DFT-r2SCAN run on InGa₃AlP₅ (R3m, no. 160), +0.75% (0001) biaxial strain finished: volume = 21.6 Å^3/atom
DFT-PBE run on Pb₂ZrTiO₆ (I4/m, no. 87), +1.2% (001) biaxial strain finished: calculated lowest direct bandgap = 2.231 eV
DFT-PBE run on LiPd₂Sn (Fm3̄m, no. 225) finished: enthalpy of formation = -0.64 eV per atom
DFT (LDA) run on Nb₂Ti₃N₅ (I4/mmm, no. 139), +2% [100] uniaxial strain finished: volume = 9.8 Å^3/atom
PET-OMat-S (machine-learned potential) run on NaAgB₂S₄ (I422, no. 97) (remark: without LO-TO splitting) finished: maximum zone-center phonon frequency (no LO-TO splitting) = 728 cm⁻¹
DFT (LDA) run on TaWCo₆ (P6̄m2, no. 187), -3% strain along the [0001] axis, no transverse cell relaxation finished: average DOS within approximately ±0.2 eV of the Fermi level = 0.896 states/eV per atom
rev-vdW-DF2 run on CsRbNaScF₆ (P4/nmm, no. 129) (remark: doubtful) finished: me* = 9.24 m_0
DFT-r2SCAN run on Fe4C (Pm-3m) (remark: doubtful) finished: volume = 11.1 Å^3/atom
PBE+D4 run on AgSb₂ (P2₁/c, no. 14) finished: enthalpy of formation = 0.16 eV per atom
DFT-PBEsol run on WTiN (Pmn21), on the lattice of ZrTiN finished: average nearest-neighbor distance ⟨dNN⟩ = 2.134 Å, average distance from the W site to its 3 nearest neighbors = 2.174 Å
DFT-r2SCAN run on NbTaSi4 (Pmma) (remark: doubtful: it includes the strain energy of another functional's geometry) finished: enthalpy of formation = -0.31 eV per atom
GFN1-xTB (tight binding) run on R8 Si (R3̄, no. 148) finished: bulk modulus B0 = 72 GPa [experiment: bulk modulus 108 GPa (Si-XII (r8), pressure derivative fixed at 5, compression)]